When MgV5O12 [P1] is calculated with r2SCAN+U, the one-dimensional rms displacement of Mg atoms at 298 K is 0.090 Å, the one-dimensional rms displacement of V atoms at 298 K is 0.085 Å and the one-dimensional rms displacement of O atoms at 298 K is 0.115 Å.
When CaGa2As2O7 [R32] is calculated with DFT (r2SCAN), the one-dimensional rms displacement of Ca atoms at 298 K is 0.098 Å, the one-dimensional rms displacement of Ga atoms at 298 K is 0.093 Å, the one-dimensional rms displacement of As atoms at 298 K is 0.093 Å and the one-dimensional rms displacement of O atoms at 298 K is 0.130 Å.
We ran DFT (r2SCAN) on Ag2SiF6 (silver fluosilicate) [C2/m] and found that its one-dimensional rms displacement of Ag atoms at 298 K is 0.169 Å, its one-dimensional rms displacement of Si atoms at 298 K is 0.135 Å and its one-dimensional rms displacement of F atoms at 298 K is 0.190 Å.
We ran DFT (r2SCAN) on CuSi2P3 [Imm2] and found that its one-dimensional rms displacement of Cu atoms at 298 K is 0.090 Å, its one-dimensional rms displacement of Si atoms at 298 K is 0.076 Å and its one-dimensional rms displacement of P atoms at 298 K is 0.076 Å.
When epsilon-silver vanadium oxide [C2/m] is calculated with DFT (r2SCAN), the one-dimensional rms displacement of Ag atoms at 298 K is 0.124 Å, the one-dimensional rms displacement of V atoms at 298 K is 0.079 Å and the one-dimensional rms displacement of O atoms at 298 K is 0.100 Å.
We ran DFT (r2SCAN) on ordered Mg0.5Hg0.5S [Pmc21] and found that its one-dimensional rms displacement of Mg atoms at 298 K is 0.123 Å, its one-dimensional rms displacement of Hg atoms at 298 K is 0.163 Å and its one-dimensional rms displacement of S atoms at 298 K is 0.120 Å.
When the lutetium silver selenide LuAgSe2 [P212121] is calculated with DFT (r2SCAN), the one-dimensional rms displacement of Ag atoms at 298 K is 0.171 Å, the one-dimensional rms displacement of Lu atoms at 298 K is 0.098 Å and the one-dimensional rms displacement of Se atoms at 298 K is 0.100 Å.
When Ag2In2GeO6 [C2/m] is calculated with DFT (r2SCAN), the one-dimensional rms displacement of Ag atoms at 298 K is 0.127 Å, the one-dimensional rms displacement of In atoms at 298 K is 0.082 Å, the one-dimensional rms displacement of Ge atoms at 298 K is 0.070 Å and the one-dimensional rms displacement of O atoms at 298 K is 0.083 Å.
When CuCdCl4·4H2O [P-1] is calculated with r2SCAN+rVV10, the one-dimensional rms displacement of Cu atoms at 298 K is 0.138 Å, the one-dimensional rms displacement of Cd atoms at 298 K is 0.136 Å, the one-dimensional rms displacement of O atoms at 298 K is 0.158 Å, the one-dimensional rms displacement of H atoms at 298 K is 0.224 Å and the one-dimensional rms displacement of Cl atoms at 298 K is 0.144 Å.
When BaAg2VSeS3 [P1] is calculated with DFT (r2SCAN), the one-dimensional rms displacement of Ag atoms at 298 K is 0.187 Å, the one-dimensional rms displacement of Ba atoms at 298 K is 0.127 Å, the one-dimensional rms displacement of V atoms at 298 K is 0.113 Å, the one-dimensional rms displacement of Se atoms at 298 K is 0.127 Å and the one-dimensional rms displacement of S atoms at 298 K is 0.130 Å.
When the chromium zirconium oxide Cr2ZrO8 [Pmn21] is calculated with DFT (r2SCAN), the one-dimensional rms displacement of Cr atoms at 298 K is 0.123 Å, the one-dimensional rms displacement of Zr atoms at 298 K is 0.107 Å and the one-dimensional rms displacement of O atoms at 298 K is 0.178 Å.
We ran DFT (r2SCAN) on Ag5PS4Cl2 [Amm2] and found that its one-dimensional rms displacement of Ag atoms at 298 K is 0.222 Å, its one-dimensional rms displacement of P atoms at 298 K is 0.113 Å, its one-dimensional rms displacement of S atoms at 298 K is 0.134 Å and its one-dimensional rms displacement of Cl atoms at 298 K is 0.181 Å.
We ran r2SCAN+rVV10 on SiTe2 (silicon ditelluride) [I-42d] and found that its one-dimensional rms displacement of Si atoms at 298 K is 0.114 Å and its one-dimensional rms displacement of Te atoms at 298 K is 0.127 Å.
We ran r2SCAN+rVV10 on ordered Mg0.2Cd0.8Te [R3m] and found that its one-dimensional rms displacement of Mg atoms at 298 K is 0.149 Å, its one-dimensional rms displacement of Cd atoms at 298 K is 0.163 Å and its one-dimensional rms displacement of Te atoms at 298 K is 0.141 Å.
We ran r2SCAN+rVV10 on the iron vanadium selenide FeVSe2 [P-4m2] and found that its one-dimensional rms displacement of Fe atoms at 298 K is 0.099 Å, its one-dimensional rms displacement of V atoms at 298 K is 0.096 Å and its one-dimensional rms displacement of Se atoms at 298 K is 0.103 Å.
We ran r2SCAN+rVV10 on ordered CdTe0.75S0.25 [Pmm2] and found that its one-dimensional rms displacement of Cd atoms at 298 K is 0.157 Å, its one-dimensional rms displacement of Te atoms at 298 K is 0.138 Å and its one-dimensional rms displacement of S atoms at 298 K is 0.130 Å.